| Formula | Symmetry | System | Method | Remark | Result |
|---|---|---|---|---|---|
| o-HfO₂ | Pca2₁ | pair made of a C-for-O substitution and a La-for-Hf substitution (C_{O}–La_{Hf}), charge 0, spin 1/2, on the O site with 4 Hf at a mean 2.18 Å, about C1 symmetry, nucleus: Hf with 6 O at 2.05 to 2.17 Å and 1 C at 2.57 Å, 2.57 Å from the atom with the most spin | DD-PBE0 on HSE06 geometries | the electron may be partly the host's own | net spin within the atom's Voronoi cell 0.067 electrons |
| 4H-SiC | P63mc | Mg on Si's site next to interstitial C, 4H polytype, charge -1, spin 1/2, on the quasi-cubic site of Si, about Cs symmetry, nucleus: Si with 5 C at 1.85 to 1.95 Å, 1.95 Å from the atom with the most spin | hybrid DFT (HSE06) | - | net spin within the atom's Voronoi cell 0.051 electrons; integrated s spin density inside the atomic PAW sphere -0.004 electrons; PAW-sphere p spin population of the atom -0.006 electrons; atomic d spin population ρ_d (PAW sphere) 0.035 electrons |